DFT results

Q: What does DFT-r2SCAN give for 3C-SiC (F-43m) with Bi on 3.7% of the Si sites (1.8×10²¹ cm⁻³) (periodic array of neutral dopants, at the undoped r2SCAN lattice, no spin-orbit coupling) (remark: not checked against measurements)?
A: The calculated band gap of the undoped host is 1.720 eV.

Task: estimate the HSE06 on r2SCAN geometries result for germanium (space group Fd-3m) substitutionally doped with tin to 6.8×10²⁰ atoms/cm³ (1.56 atomic percent) (neutral dopants in a periodic supercell, undoped r2SCAN lattice parameters, without SOC, CBM taken at L) (remark: not checked against measurements; the band edge that is followed isn't the host's outermost in this method).
Answer: calculated band gap of the undoped host 0.734 eV

Q: What does DFT-r2SCAN give for heavily doped SiGe (F-43m) with 3.12% substitution of Ge by Sn ([Sn] = 7.3×10²⁰ cm⁻³) (neutral dopants arranged periodically in an ordered alloy, fixed undoped r2SCAN cell, without spin-orbit interaction) (remark: not checked against measurements)?
A: The calculated band gap of the undoped host is 0.774 eV and the calculated gap between the doped cell's filled and empty bands (at the sampled k-points) is 0.750 eV.

Task: estimate the HSE06 on r2SCAN geometries result for rhombohedral InGaZnO$_{4}$ (R3m) with Ta substituting for 11.1% of the In (1.4×10²¹ dopants per cm³) (Ga/Zn layer-ordered crystal, periodic neutral dopants, pristine r2SCAN cell, no SOC) (remark: not checked against measurements).
Answer: calculated band gap of the undoped host 2.995 eV

Task: estimate the TASK on r2SCAN geometries result for rhombohedral InGaZnO$_{4}$ (R3m) with Si substituting for 25% of the Ga (3.1×10²¹ dopants per cm³) (Ga/Zn layer-ordered crystal, periodic neutral dopants, pristine r2SCAN cell, no SOC) (remark: not checked against measurements).
Answer: calculated band gap of the undoped host 2.669 eV

Q: What does HSE06 on r2SCAN geometries give for Si$_{3}$Ge (P-4m2) containing 1.5×10²¹ Sn atoms/cm³ in place of 4.17% of the Si atoms (ordered alloy, periodic array of neutral dopants, site beside 2 Si and 2 Ge, at the undoped r2SCAN lattice, site symmetry mm2, no spin-orbit coupling) (remark: not checked against measurements)?
A: The calculated band gap of the undoped host is 0.905 eV.

Q: What does HSE06 on r2SCAN geometries give for Ti-substituted ZnO (P63mc, Zn-site dopant fraction 6.25%, dopant concentration 2.6×10²¹ cm⁻³) (periodically doped with neutral impurities, r2SCAN cell parameters from before doping, excluding SOC) (remark: not checked against measurements)?
A: The calculated band gap of the undoped host is 2.514 eV.

Q: What does LAK on r2SCAN geometries give for SiGe (F-43m) with Sn on 1.56% of the Si sites (3.7×10²⁰ cm⁻³) (ordered alloy, periodic array of neutral dopants, at the undoped r2SCAN lattice, no spin-orbit coupling) (remark: not checked against measurements)?
A: The calculated band gap of the undoped host is 1.111 eV and the calculated gap between the doped cell's filled and empty bands (at the sampled k-points) is 1.089 eV.